According to optPBE-vdW, the Ge_P defect in KNbP2O8 (C2/c) (1-in-8 replacement) has a net spin magnetisation per cell of 1 μB and a maximum spin magnetic moment on a single atom of 0.556 μB.

At the mBEEF level, ζ′-Au5Sn shows a D(E) averaged from about 0.4 eV below to about 0.4 eV above EF of 0.274 states/eV per atom.